## CuIn$_{0.5}$Al$_{0.5}$Te$_{2}$ in I$\bar{4}$2d, disordered solid solution
r²SCAN+rVV10 results
mixing energy: 3.8 meV/atom
interaction parameter: 0.061 eV per shared site
density: 5.70 g/cm³
volume above Vegard's law: 0.0 %

## MgZnS$_{2}$ (112) in P$\bar{4}$m2, MgZnS$_{2}$ termination above MgZnS$_{2}$
r2SCAN meta-GGA results
tensile surface stress averaged over directions: 0.1 N/m